First-principles data

Si–Ge bond cleavage in Si(OH)3-GeH3 (a cluster model of SiGe) by OH⁻ in aqueous solution, 3 further explicit waters, etchant at 1 mol/L, associative path
functional: ωB97M-V/SMD//B3LYP-D4
remark: this method missed its lab check
Gibbs energy change ΔG for forming the prereaction complex from the separated reactants at 25 °C: -15.6 kJ/mol
ΔG_TS1 referenced to the separate reactants (Si–O bond making and H transfer, T = 25 °C): 35.8 kJ/mol
relative free energy ΔG of the adduct IM1 at 25 °C (separated reactants taken as zero): 1.8 kJ/mol
relative free energy of TS2 at 25 °C (Si-Ge cleavage, separated reactants taken as zero): 1.9 kJ/mol
relative free energy of the bond-cleaved second intermediate bearing a new group on its center (25 °C, sum of isolated reactants set to zero): -46.3 kJ/mol
Gibbs free energy of TS3 (H transfer) relative to the separated reactants at 25 °C: -26.5 kJ/mol

tetragonal (P42/nmc) ZrO2 with Sr on 3.12% of the cation sites and compensating vacancies on 1.56% of the O sites, clamped to the polar phase's (111) plane at +1% biaxial strain, in its own lowest orientation, one quasi-random Zr31SrO63 cell
functional: r2SCAN+rVV10
mean Bader charge on Sr atoms: 1.60 e
mean Bader charge on Zr atoms: 2.69 e
mean Bader charge on O atoms: -1.35 e